Simulation summary

1. tungstic oxide (WO3) (P2_1/c, no. 14), K(i), growth conditions chosen to minimise the dopant's formation energy, K chemical potential -3.17 eV referenced to the element: r2SCAN with HSE06 band edges + a hydrogenic model with r2SCAN's band mass (remark: a lower state may be missing; not checked against measurements) formation energy with Fermi level at valence band top (charge 0) 1.48 eV
2. zincblende indium monoarsenide, C(As), growth conditions chosen to minimise the dopant's formation energy, chemical potentials of 0 eV (C) and -0.72 eV (As) referenced to the elements: r2SCAN+rVV10 with HSE06 band edges (remark: not checked against measurements) formation energy with Fermi level at valence band top (charge -1) 2.93 eV, formation energy with Fermi level in mid gap 2.71 eV
3. alpha-germanium, Si(Ge), growth conditions chosen to minimise the dopant's formation energy, chemical potentials of 0 eV (Si) and 0 eV (Ge) referenced to the elements: r2SCAN with HSE06 band edges (remark: an unsure finite-size correction; not checked against measurements) formation energy with Fermi level at valence band top (charge 0) 0.04 eV, formation energy with Fermi level in mid gap 0.04 eV
4. zincblende Ge0.5Si0.5 (F-43m, no. 216), B(Si), growth conditions chosen to minimise the dopant's formation energy, chemical potentials of -0.06 eV (B) and 0 eV (Si) referenced to the elements: r2SCAN with HSE06 band edges + a hydrogenic model with r2SCAN's band mass (remark: not checked against measurements) formation energy with Fermi level at valence band top (charge 0) 1.32 eV
5. ordered In0.125Al0.875N (Cm, no. 8), Ru(i), ordered alloy, Δμ_Ru = -0.97 eV relative to the elemental phase: r2SCAN with HSE06 band edges (remark: a lower state may be missing; the defect may not keep this charge in a larger cell; not converged with the cell's size; not checked against measurements) formation energy with Fermi level at valence band top (charge -3) 22.45 eV
6. gallium(III) antimonide-I, Mn(Ga), growth conditions chosen to minimise the dopant's formation energy, chemical potentials of -0.38 eV (Mn) and -0.19 eV (Ga) referenced to the elements: r2SCAN+rVV10 with HSE06 band edges (remark: an unsure finite-size correction; the defect may not keep this charge in a larger cell; not checked against measurements) formation energy with Fermi level at valence band top (charge -2) 2.92 eV
7. rutile germanium oxide, Mg(i), growth conditions chosen to minimise the dopant's formation energy, Mg chemical potential -3.58 eV referenced to the element: r2SCAN with HSE06 band edges + a hydrogenic model with r2SCAN's band mass (remark: a lower state may be missing; not checked against measurements) formation energy with Fermi level at valence band top (charge +1) 1.93 eV, formation energy with Fermi level at valence band top (charge 0) 5.66 eV
8. β-moly disilicide, Bi(Si), growth conditions chosen to minimise the dopant's formation energy, chemical potentials of 0 eV (Bi) and -0.49 eV (Si) referenced to the elements: r2SCAN with HSE06 band edges + a hydrogenic model with r2SCAN's band mass (remark: an unsure finite-size correction; not checked against measurements) formation energy with Fermi level at valence band top (charge 0) 4.60 eV